Simulation summary

| Crystal | Case | Theory | Remark | Log10 of the uptake rate on W(110) over that on HfO2 (150 °C) | Log10 of the uptake rate on W(110) over that on HfO2 (250 °C) | Log10 of the uptake rate on W(110) over that on HfO2 (350 °C) |
|---|---|---|---|---|---|---|
| pair of bare W(110) and, as its reference, amorphous HfO2 with 6.7 OH/nm² | initial uptake of tetrakis(dimethylamido)hafnium after the inhibitor benzaldehyde (100 Pa; a full layer wherever it stays), precursor pressure at the surface 10 Pa | transition-state theory on r2SCAN+rVV10 (no better than guessing on published processes) | this method missed its lab check on sticking probabilities; first steps on ideal surfaces, not a film's selectivity; one patch of a glass that a learned potential made; this approach missed its lab check on selectivity; uptake on W(110) may be too high | -4.4 | -5.6 | -6.4 |